First-principles data

[DFT-PBEsol] B27 TiSi (110), 4.7 Å slab: density of states within about 0.2 eV of the Fermi level = 0.882 states/eV per atom
[DFT-HSE06] Y₃Sc₂AlN₆ (010) [C2/m], 14.7 Å slab: electron affinity = 1.90 eV